DFT results

r2SCAN+rVV10 run on scandium-doped wurtzite AlN, 41.7% of cation sites, column-ordered along the c direction, no external stress, supercell composition Al28Sc20N48 finished: lattice constant a = 3.309 Å, lattice constant c = 4.959 Å
PBE0-D3(BJ)/SMD//B3LYP-D4 run on reaction H2O2 + Si(OH)3(OSiF(OH)2) → SiF(OH)2(OOH) + Si(OH)4 in aqueous solution, in pure water, 1 M undissociated molecules, continuum solvation only (remark: checked against only a few measurements) finished: Gibbs energy of reaction at 25 °C = 33.8 kJ/mol
optB88-vdW//rev-vdW-DF2 run on Ru(CH3C(O)CHC(CH2)O)(acac)2 adsorbed on Ru(10-11), acac: acetylacetonate (remark: the same calculation in rev-vdW-DF2 missed its lab check; close to its periodic image, so may depend on the cell's size) finished: formation energy (against Ru(s), CH4(g), H2O(g) and H2(g)) = 11.04 eV
DD-PBE0 on HSE06 geometries run on beta-Si3N4 [P63/m], P on Si's site next to P on Si's site, charge +1, spin 1/2, about C1 symmetry, nucleus: Si with 4 N at 1.72 to 1.76 Å, 3.02 Å from the atom with the most spin (remark: this charge is never the stable one; the isotropic part lacks core polarization) finished: isotropic ²⁹Si hyperfine coupling a = -22.5 MHz, axial ²⁹Si hyperfine coupling b (A∥ = a + 2b) = -1.48 MHz
DFT (PBEsol) run on β-gallium(III) oxide, migration of the Pt interstitial, path: the lowest for long-range travel along one line, charge +2 (remark: not checked against measurements) finished: migration barrier = 1.12 eV
r2SCAN+rVV10 run on atomic H adsorbed on hydroxylated monoclinic HfO2(-111), with 2.3 terminal OH, 2.3 bridging OH and 2.3 H2O per nm², surface concentration 0.76E14 cm-2 finished: shortest bond from adsorbate H to surface O = 0.98 Å
HSE06 on r2SCAN geometries (VASP) run on SiC [P63mc], Bi on Si's site at the quadruple Shockley stacking fault (4,4) on (0001), 4H polytype, Zhdanov numbers counted towards the Si face, charge +1, relative to its hexagonal site in the bulk on the polar fault's lower-energy side (remark: not checked against measurements; uncertain by about 0.01 eV from the potential step across the fault) finished: site energy (0.9 Å from the fault's middle towards the anion face, in hexagonal stacking) = 0.127 eV, site energy (1.6 Å from the fault's middle towards the cation face, in cubic stacking) = 0.196 eV
scalar-relativistic CCSD(T) run on two-atom system of uncharged Be and Ir in free space, lowest-energy electronic solution found, vs. two non-interacting atoms (remark: not checked against measurements; lacks spin-orbit coupling, which matters here) finished: interaction energy (0.7 Å apart) = 159.7 eV, interaction energy (0.8 Å apart) = 94.82 eV, interaction energy (0.9 Å apart) = 56.85 eV, interaction energy (1 Å apart) = 34.35 eV, interaction energy (1.1 Å apart) = 20.85 eV, interaction energy (1.2 Å apart) = 12.55 eV
DFT (PBEsol) run on N at the coherent interface of Rh(111) with Ru(0001), one solute atom per 0.75 nm², matched at 1:1 surface cells, rotated by 0°, Ru strained by -0.6% and -0.6% (remark: the same calculation in r2SCAN missed its lab check; an idealized interface, with no sites tried inside the Ru; the conductor would break within itself first) finished: Rice-Wang change in the work of separation per solute atom (negative if embrittling) (solute on the Ru fracture surface) = -2.75 eV
a collision-limit estimate on PBE0-D3(BJ) run on gas-phase reaction SbHCl2 → SbCl2 + H (remark: not checked against measurements) finished: log10 of an upper bound on the high-pressure rate constant in s⁻¹ (200 °C) = -11.0, log10 of an upper bound on the high-pressure rate constant in s⁻¹ (300 °C) = -6.2, log10 of an upper bound on the high-pressure rate constant in s⁻¹ (400 °C) = -2.8
HISS run on near-interface Si dangling bond with one Si–Si and two Si–O back bonds in a stack of SiO2 on Si0.75Ge0.25(110) coherently strained to Si, 1.4 Å into the amorphous SiO2 from interface 1, total charge 0, reaction: Si-H + H2O → Si-OH + H2 (remark: one path at one site in one model; not checked against measurements) finished: energy of the initial state relative to the neutral passivated site alone and H2O in the gas = -0.29 eV, energy of the transition state relative to the neutral passivated site alone and H2O in the gas = 1.59 eV
ωB97X-D3(BJ) run on gaseous NBr3, name: nitrogen tribromide finished: harmonic wavenumber (mode 1 of 6 in ascending order) = 164 cm-1, harmonic wavenumber (mode 2 of 6 in ascending order) = 165 cm-1, harmonic wavenumber (mode 3 of 6 in ascending order) = 234 cm-1, harmonic wavenumber (mode 4 of 6 in ascending order) = 459 cm-1, harmonic wavenumber (mode 5 of 6 in ascending order) = 692 cm-1, harmonic wavenumber (mode 6 of 6 in ascending order) = 692 cm-1